| formula | functional | remark | log10(k∞/cm³ molecule⁻¹ s⁻¹) at 100 °C | log10(k∞/cm³ molecule⁻¹ s⁻¹) at 200 °C | log10(k∞/cm³ molecule⁻¹ s⁻¹) at 300 °C | log10(k∞/cm³ molecule⁻¹ s⁻¹) at 400 °C |
|---|---|---|---|---|---|---|
| the gas-phase protolysis GeH4 + HCOOH → GeH3OCHO + H2 | transition-state theory with Eckart tunneling on PW6B95-D3(BJ)//ωB97X-D3(BJ) | the same calculation in ωB97M-V missed its lab check on rates | -34.1 | -29.6 | -26.7 | -24.5 |